Computed values

dehydrated a-SiO<sub>2</sub> surface carrying free OH groups (1.4 per nm²) alongside strained, exposed Si atoms, surface O atom (bonded to 2 Si, and to Sn of the adsorbate; 0.7 Å below the adsorbate-free surface's top heavy atom) beside intact adsorbed Sn(NMe2)4, adsorbed at an areal density of 0.69/nm²
functional: PBEsol ΔSCF on r²SCAN+rVV10 geometries
remark: its lab check passed, but had no case like this; one small patch, and a learned potential made the glass; the surface is metastable, as it has a lower form
E<sub>B</sub>(O 1s) (adsorbate-free surface E<sub>vac</sub> = 0, calibrated to one experimental line): 537.16 eV
O 1s chemical shift referenced to the substrate's own O 1s line: -1.02 eV

bare anatase TiO2(101), surface O atom (bonded to 2 Ti, and to Al of the adsorbate; level with the adsorbate-free surface's top heavy atom) beside intact adsorbed AlCl3, coverage 0.86 per nm²
functional: HSE06 ΔSCF on r²SCAN+rVV10 geometries
remark: its lab check passed, but had no case like this
E<sub>B</sub>(O 1s) (adsorbate-free surface E<sub>vac</sub> = 0, calibrated to one experimental line): 536.33 eV
O 1s chemical shift referenced to the substrate's own O 1s line: 0.69 eV

uncovered (110) face of molybdenum, O atom (bonded to C, and to Mo of the surface) of intact adsorbed Cr(CO)6, adsorbed at an areal density of 0.89/nm²
functional: PBEsol ΔSCF on r²SCAN+rVV10 geometries
remark: its lab check passed, but had no case like this
O 1s binding energy (referenced to the Fermi level, calibrated to one measured line): 530.72 eV

hydroxylated monoclinic ZrO2(-111), with 4.5 bridging OH per nm², O atom (bonded to C; accepting an H bond from O) of intact adsorbed RuCpEt(CO)2, coverage 0.75 per nm²
functional: PBEsol ΔSCF on r²SCAN+rVV10 geometries
remark: its lab check passed, but had no case like this
E<sub>B</sub>(O 1s) (adsorbate-free surface E<sub>vac</sub> = 0, calibrated to one experimental line): 538.48 eV
O 1s chemical shift referenced to the substrate's own O 1s line: 3.65 eV

monoclinic ZrO<sub>2</sub>(010) slab contacted on both sides by TiN(001), with a surplus of 5.5 O atoms nm⁻², added O atom (bonded to 5 Ti at 2.07 to 2.31 Å; in the electrode's outer plane) at O on N's site (in the electrode's outer plane) in a stack
functional: LAK ΔSCF on r²SCAN geometries
remark: atoms' shifts narrowly missed their lab check; one small model of the interface; the oxide's binding energies are probably too high
O 1s BE (vs. E<sub>F</sub>, calibrated to one measured line): 530.55 eV

bare monoclinic HfO2(-111), surface O atom (bonded to 2 Hf, and to Ge of the adsorbate; 0.1 Å above the adsorbate-free surface's top heavy atom) beside reacted GeCl4 (split into Cl3Ge (on Hf and O) and Cl (on Hf)), coverage 0.76 per nm²
functional: PBEsol ΔSCF on r²SCAN+rVV10 geometries
remark: its lab check passed, but had no case like this; other products may be lower
E<sub>B</sub>(O 1s) (adsorbate-free surface E<sub>vac</sub> = 0, calibrated to one experimental line): 536.87 eV
O 1s chemical shift referenced to the substrate's own O 1s line: 1.22 eV

clean β-Si<sub>3</sub>N<sub>4</sub>(10-10) slab, O atom (in C5H7O2; bonded to C, and to Si of the surface; one of 2 alike) of reacted acetylacetone (enol) (split into C5H7O2 (on Si) and H (on N)), adsorbed at an areal density of 0.76/nm²
functional: PBEsol ΔSCF on r²SCAN+rVV10 geometries
remark: its lab check passed, but had no case like this; other products may be lower; less sure, as electrons probably drifted into a level that the hole pulls down
E<sub>B</sub>(O 1s) (adsorbate-free surface E<sub>vac</sub> = 0, calibrated to one experimental line): 538.93 eV

orthorhombic Hf0.5Zr0.5O2 between TiN(111) electrodes with 5.6 more O per nm², O atom (bonded to 1 Si at 1.65 Å, 1 Zr at 2.11 Å and 1 Hf at 2.12 Å; bonded to the added Si; 3.8 Å into the orthorhombic Hf0.5Zr0.5O2 from the electrode's outer plane that the polarization points away from) at Si on Zr's site (3.2 Å into the orthorhombic Hf0.5Zr0.5O2 from the electrode's outer plane that the polarization points away from) in a stack
functional: LAK ΔSCF on r²SCAN geometries
remark: atoms' shifts narrowly missed their lab check; one small model of the interface; the oxide has a head-to-head domain wall; the oxide's binding energies are probably too high
O 1s BE (vs. E<sub>F</sub>, calibrated to one measured line): 532.28 eV